Calculated properties

Calculations on Sn₂Se₂S (#71) with r²SCAN+rVV10 yield a stiffness matrix element C11 of 105 GPa, a stiffness matrix element C12 of 10.7 GPa, a stiffness matrix element C13 of 18.6 GPa, a stiffness matrix element C22 of 103 GPa, a stiffness matrix element C23 of 9.4 GPa and a stiffness matrix element C33 of 54.0 GPa.